| crystal | space group | system | method | work function [eV] |
|---|---|---|---|---|
| Mn1 Ru3(100) surface | Pmmn | 8.3 Å thick | PBEsol | 4.98 |
| Ag1 Cu1(110) surface | P4/mmm | 4.1 Å thick | r2SCAN+D4 | 4.44 |
| Ba3 N3 Ru1(0001) surface | P6<sub>3</sub>/m | 5.5 Å thick | HSE06 | 2.28 |
| Ca1 Cu4 Ni2(101) surface | I4/mmm | 7.6 Å thick | PBEsol | 4.66 |